DFT results

compound	space group	theory	calculated bandgap [eV]
Zr2TiN2	C2/m	r²SCAN	0.00